Task: estimate the r2SCAN+rVV10 result for TaNi₂Te₂S (P2₁/m).
Answer: energy cost of exfoliation per unit area (ΔE_exf) 22.4 meV/Å², exfoliation energy per atom 71 meV/atom, monolayer density of states at the Fermi level 0.51 per eV per atom, work function W of the 2D sheet 4.83 eV and layer thickness d (between outermost atomic centres) 3.92 Å

Task: estimate the r2SCAN+rVV10 result for C₁₆H₁₁Cl₄CsO₆ (P1̄).
Answer: energy cost of exfoliation per unit area (ΔE_exf) 9.8 meV/Å², exfoliation energy per atom 9 meV/atom, depth of the monolayer valence band maximum below the vacuum level 6.07 eV and electron affinity EEA of the free-standing monolayer 2.35 eV

Task: estimate the r2SCAN+rVV10 result for HfS₂I₂ (C2/m).
Answer: energy cost of exfoliation per unit area (ΔE_exf) 11.9 meV/Å², exfoliation energy per atom 53 meV/atom, exfoliation energy relative to a lower-energy bulk stacking 12.6 meV/Å² and depth of the monolayer valence band maximum below the vacuum level 6.30 eV

Task: estimate the r2SCAN+rVV10 result for niobium(V) oxide (Nb₂O₅) (P2₁/m).
Answer: energy cost of exfoliation per unit area (ΔE_exf) 39.9 meV/Å², exfoliation energy per atom 72 meV/atom, depth of the monolayer valence band maximum below the vacuum level 9.68 eV and electron affinity EEA of the free-standing monolayer 6.35 eV

Task: estimate the r2SCAN+rVV10 result for Sn₂TeS₃ (C2/m).
Answer: energy cost of exfoliation per unit area (ΔE_exf) 16.3 meV/Å², exfoliation energy per atom 67 meV/atom and depth of the monolayer valence band maximum below the vacuum level 6.21 eV

Q: What does r2SCAN+rVV10 give for Mo(PO₄)₂ (P3̄m1)?
A: The energy cost of exfoliation per unit area (ΔE_exf) is 53.7 meV/Å², the exfoliation energy per atom is 112 meV/atom, the depth of the monolayer valence band maximum below the vacuum level is 10.02 eV, the electron affinity EEA of the free-standing monolayer is 8.78 eV and the layer thickness d (between outermost atomic centres) is 6.42 Å.

Task: estimate the r2SCAN+rVV10 result for PTeSe3 (P21/c).
Answer: energy cost of exfoliation per unit area (ΔE_exf) 17.4 meV/Å², exfoliation energy per atom 93 meV/atom and depth of the monolayer valence band maximum below the vacuum level 5.29 eV

Q: What does r2SCAN+rVV10 give for Ce(SO₄)₂·4H₂O (Fddd)?
A: The energy cost of exfoliation per unit area (ΔE_exf) is 48.9 meV/Å², the exfoliation energy per atom is 71 meV/atom, the rigid-layer exfoliation energy is 60.5 meV/Å² and the depth of the monolayer valence band maximum below the vacuum level is 7.29 eV.

Q: What does r2SCAN+rVV10 give for ScGeTe₄ (Cmc2₁)?
A: The energy cost of exfoliation per unit area (ΔE_exf) is 24.2 meV/Å², the exfoliation energy per atom is 89 meV/atom, the monolayer density of states at the Fermi level is 0.29 per eV per atom, the work function W of the 2D sheet is 5.09 eV and the layer thickness d (between outermost atomic centres) is 7.55 Å.

Q: What does r2SCAN+rVV10 give for gallium germanium telluride (GaGeTe) (R3̄m)?
A: The energy cost of exfoliation per unit area (ΔE_exf) is 15.6 meV/Å², the exfoliation energy per atom is 37 meV/atom and the depth of the monolayer valence band maximum below the vacuum level is 5.18 eV.

Task: estimate the r2SCAN+rVV10 result for TiNbSe₄ (P2/m).
Answer: energy cost of exfoliation per unit area (ΔE_exf) 20.8 meV/Å², exfoliation energy per atom 74 meV/atom, exfoliation energy relative to a lower-energy bulk stacking 23.4 meV/Å², monolayer density of states at the Fermi level 0.41 per eV per atom and work function W of the 2D sheet 5.20 eV

Q: What does r2SCAN+rVV10 give for Ba₂MgAg (R3m)?
A: The energy cost of exfoliation per unit area (ΔE_exf) is 31.4 meV/Å², the exfoliation energy per atom is 161 meV/atom, the monolayer density of states at the Fermi level is 0.85 per eV per atom, the work function W of the 2D sheet is 2.57 eV and the layer thickness d (between outermost atomic centres) is 4.47 Å.

Q: What does r2SCAN+rVV10 give for Ba₆PdP (C2/m)?
A: The energy cost of exfoliation per unit area (ΔE_exf) is 39.0 meV/Å², the exfoliation energy per atom is 292 meV/atom, the monolayer density of states at the Fermi level is 1.63 per eV per atom, the work function W of the 2D sheet is 2.44 eV and the layer thickness d (between outermost atomic centres) is 4.16 Å.

Q: What does r2SCAN+rVV10 give for NbSe₂I₂ (C2/m)?
A: The energy cost of exfoliation per unit area (ΔE_exf) is 14.3 meV/Å², the exfoliation energy per atom is 62 meV/atom and the depth of the monolayer valence band maximum below the vacuum level is 5.47 eV.

Q: What does r2SCAN+U+rVV10 give for chromium(III) bromide (CrBr₃) (R3̄)?
A: The energy cost of exfoliation per unit area (ΔE_exf) is 13.5 meV/Å², the exfoliation energy per atom is 59 meV/atom, the depth of the monolayer valence band maximum below the vacuum level is 7.12 eV and the electron affinity EEA of the free-standing monolayer is 4.83 eV.

Task: estimate the r2SCAN+rVV10 result for La₂SnBr₈ (C2/m).
Answer: energy cost of exfoliation per unit area (ΔE_exf) 11.9 meV/Å², exfoliation energy per atom 61 meV/atom and depth of the monolayer valence band maximum below the vacuum level 6.47 eV

Q: What does r2SCAN+rVV10 give for SnBi (P4/nmm)?
A: The energy cost of exfoliation per unit area (ΔE_exf) is 34.5 meV/Å², the exfoliation energy per atom is 237 meV/atom, the monolayer density of states at the Fermi level is 0.33 per eV per atom, the work function W of the 2D sheet is 3.75 eV and the layer thickness d (between outermost atomic centres) is 3.42 Å.

Task: estimate the r2SCAN+rVV10 result for Bi₂Sn₂S₅ (P3̄m1).
Answer: energy cost of exfoliation per unit area (ΔE_exf) 17.7 meV/Å², exfoliation energy per atom 28 meV/atom and depth of the monolayer valence band maximum below the vacuum level 5.75 eV

Task: estimate the r2SCAN+rVV10 result for Zr₃SbSe₈ (R3̄m).
Answer: energy cost of exfoliation per unit area (ΔE_exf) 16.6 meV/Å², exfoliation energy per atom 71 meV/atom, exfoliation energy relative to a lower-energy bulk stacking 17.9 meV/Å², monolayer density of states at the Fermi level 0.16 per eV per atom and work function W of the 2D sheet 5.89 eV

Task: estimate the r2SCAN+rVV10 result for Sr₃Ir (Cmcm).
Answer: energy cost of exfoliation per unit area (ΔE_exf) 46.0 meV/Å², exfoliation energy per atom 240 meV/atom, monolayer density of states at the Fermi level 0.50 per eV per atom, work function W of the 2D sheet 2.97 eV and layer thickness d (between outermost atomic centres) 4.43 Å

Task: estimate the r2SCAN+rVV10 result for PbLa₂Br₂ (P3̄m1).
Answer: energy cost of exfoliation per unit area (ΔE_exf) 13.7 meV/Å², exfoliation energy per atom 50 meV/atom and depth of the monolayer valence band maximum below the vacuum level 4.23 eV

Task: estimate the r2SCAN+rVV10 result for LiScP₂S₆ (P3̄1c).
Answer: energy cost of exfoliation per unit area (ΔE_exf) 15.3 meV/Å², exfoliation energy per atom 49 meV/atom, depth of the monolayer valence band maximum below the vacuum level 7.09 eV, electron affinity EEA of the free-standing monolayer 4.55 eV and layer thickness d (between outermost atomic centres) 3.26 Å

Q: What does r2SCAN+rVV10 give for Sn₂SeS (Pmc2₁)?
A: The energy cost of exfoliation per unit area (ΔE_exf) is 32.1 meV/Å², the exfoliation energy per atom is 147 meV/atom and the vacuum potential jump across the isolated layer is 0.01 eV.

Q: What does r2SCAN+rVV10 give for ZrSe2 (P-3m1)?
A: The energy cost of exfoliation per unit area (ΔE_exf) is 18.9 meV/Å², the exfoliation energy per atom is 78 meV/atom, the depth of the monolayer valence band maximum below the vacuum level is 5.98 eV and the electron affinity EEA of the free-standing monolayer is 5.15 eV.